According to hybrid DFT (HSE06), monoclinic SnGeSi4N8 (Pm) (remark: doubtful: it includes the strain energy of another functional's geometry) has an enthalpy of mixing ΔH_mix from the P21/m end members GeSi2N4 and SnSi2N4 of 22.97 meV/atom.